Simulation summary

rev-vdW-DF2 gives the band of the skeletal bend at CH bonded to two C and O (mixed with the skeletal bend at Al bonded to C and three O; rock of CH3 bonded to C; one mode per cell) at the reacting site after the step O-SiMe3* + AlMe2(OiPr) → O-AlMe(OiPr)* + SiMe4 (earlier: SiMe3(NMe2) binds at O-H and loses NMe2 as HNMe2) on α-cristobalite SiO2(101) surface with 4.9 single silanol groups per nm² (1.6 nm² cell) (remark: such values missed their lab check in r2SCAN+rVV10; the product may have lower forms) a harmonic vibrational frequency of 423 1/cm.